First-principles data

According to DFT (PBEsol), CaIn₂Al₂ (space group Imm2) has a formation energy of -0.2 eV per atom.